Crystal, System, Method, Remark, "ZPE(TS) − ZPE(initial state), H isotope [eV]", "Change in forward barrier height due to zero-point energy, deuterated [eV]", ZPE correction to the reverse activation energy (H) [eV], "ΔE_ZPE,rev (D) [eV]", "ZPE(final state) − ZPE(initial state), H isotope [eV]", ZPE correction to the reaction energy (D) [eV]
an O vacancy near the interface of amorphous HfO2 on amorphous In2O3, "2.4 Å into the amorphous In2O3 from interface 1, total charge +2, reaction: H in the O vacancy + H on a nearby anion → the vacancy + H2", DFT (r2SCAN), "one path at one site in one model; may include a change elsewhere in the stack; the reactants have a lower arrangement; only H's modes are counted, with one too many at the saddle; not checked against measurements", -0.042, -0.030, 0.002, 0.001, -0.044, -0.031
"threefold-coordinated Si atom with one dangling bond and three C neighbours, near the interface between Al2O3 and 4H-SiC(0001)", "0.9 Å into the 4H-SiC from interface 1, the Si face, (0001), of 4H-SiC against Al2O3, total charge 0, reaction: Si• + H2 → Si-H + H", DFT (r2SCAN), "one path at one site in one model; the end was held apart, and is no minimum; a doubtful saddle; no saddle lies above both ends; the H2 is bound to the site; only H's modes are counted; the same calculation in HSE06 missed its lab check", -0.090, -0.064, 0.000, 0.000, -0.090, -0.064